DFT results

According to HSE06 hybrid DFT, Cs2Hg2Br2I3Cl (Pm) (-1.6% uniaxial strain along [001]) (remark: doubtful: it relaxed to a cell whose proportions differ from the given one's by over 8%) has a volume per atom of 48.4 Å3/atom.

According to DFT (PBEsol), chromium palladium telluride (CrPd₅Te) (P4/mmm, tetragonal) (at a pressure of 8 GPa) has a calculated E_gap of 0.00 eV.